## Be25As2Te27 (R3m), far pair
DFT (r2SCAN) results
shortest As–As distance: 6.996 angstrom

## tetragonal manganese aluminum arsenide (Mn8Al7As) (#139), near configuration
DFT (r2SCAN) results
shortest As–As distance: 3.345 angstrom

## Ba2Sr2Ge2AsSe7 (P1), far pair
hybrid DFT (HSE06) results
shortest As–As distance: 6.395 angstrom

## triclinic Be13AsTe12 (#2), pair arrangement: intermediate
r2SCAN+D3(BJ) results
shortest As–As distance: 5.564 angstrom

## tetragonal Hf2Zr6AsP7 (#123), well-separated dopants
DFT (r2SCAN) results
shortest As–As distance: 5.297 angstrom

## Ba4Mg2AsO5 (P1), far pair
DFT (r2SCAN) results
shortest As–As distance: 2.506 angstrom

## orthorhombic Ni11AsSi4 (#38), near configuration
DFT (r2SCAN) results
shortest As–As distance: 2.946 angstrom

## Sn2Ge2AsO7 (Cm), far pair
DFT-PBEsol results
shortest As–As distance: 4.356 angstrom

## Nb3Mo9S6As2Se16 (Cm), far pair
r2SCAN+D3(BJ) results
shortest As–As distance: 6.582 angstrom

## triclinic Cs3Li3Fe3AsS5 (#2), near configuration
DFT (r2SCAN) results
shortest As–As distance: 3.733 angstrom

## triclinic Sn6Ge14As (#1), well-separated dopants
DFT (r2SCAN) results
shortest As–As distance: 4.915 angstrom

## Mo4Cr2S4AsSe7 (Pm), close pair
r2SCAN+rVV10 results
shortest As–As distance: 3.299 angstrom